First-principles data

Crystal & System & Functional & Remark & Result \\
\hline
low quartz (silicon(IV) oxide) & magnesium–nitrogen defect pair (Mg_Si–N_O), charge +1, spin 1, about C1 symmetry, nucleus: O with 1 Si at 1.57 Å and 1 Mg at 1.84 Å, 2.86 Å from the atom with the most spin & r2SCAN on HSE06 geometries & - & quadrupolar coupling constant χ of oxygen-17 -2.18 MHz; N↑ − N↓ in the atom's Voronoi cell 0.022 electrons \\
rhombohedral perovskite lanthanum aluminium oxide & substitutional chlorine impurity at the oxygen site, optimal growth conditions for doping, Cl at -3.44 eV and O at -5.45 eV on a chemical-potential scale where the pure elements are 0 & r2SCAN with HSE06 band edges + a hydrogenic model with r2SCAN's band mass & not converged with the cell's size; not checked against measurements & E_f(q = 0, EF = E_VBM) 4.99 eV \\